compound; space group; system; theory; remark; result
BiAs3S6; P21/m, No. 11; sheet, 1-layer; r2SCAN+D3(BJ); -; ionization potential 5.45 eV
CaMgAu4In2(11-20) surface; R-3m, No. 166; thickness t = 9.5 Å; DFT (PBEsol); -; surface energy 0.78 J/m²
Al3GaSi2O10; Cm, No. 8; -; DFT (PBEsol); -; static dielectric constant 13.3
Sc3GeS2; P-3m1, No. 164; -; WC; -; density of states within about 0.4 eV of the Fermi level 0.478 states/eV per atom
Hf2ZrIrAu2Al3; Amm2; (010) surface, 11.6 Å film; WC; -; density of states within about 0.2 eV of the Fermi level 0.559 states/eV per atom
In2Al3Sb5(100) surface; Imm2, No. 44; thickness t = 8.9 Å; DFT (PBEsol); -; surface energy 0.54 J/m²
rhombohedral perovskite BiAlO3; -; Er on the Bi site, substituted fraction x = 1/8; PBEsol+U; -; "net spin moment of the cell 3 μB; largest spin moment on one atom 2.964 μB"
1T-titanium disulfide; -; Ru on the Ti site, substituted fraction x = 1/9; r2SCAN+rVV10; -; "lattice constant a 3.376 Å; lattice constant c 5.775 Å; mean distance from the doped site to its 6 nearest neighbours 2.406 Å; change in volume per atom -1.441 %"
Cu2ZnSiS2Te2; Fmm2; -; SevenNet-0 (machine-learned potential); -; bulk modulus 57 GPa
RbH2OF(010) surface; Pnma, No. 62; thickness t = 8.3 Å; HISS; -; computed band gap 7.85 eV
NiSeS5F2; P1, No. 1; -; DFT-LDA; -; energy of mixing from NiS6F2 and NiSe6F2 in the P-1 structure 9.139 meV/atom
BaTl2Cr2O8; R-3m, No. 166; neutral O vacancy (2-fold site), relative to the pure elements, supercell of 26 atoms; r2SCAN meta-GGA; doubtful; formation energy 3.95 eV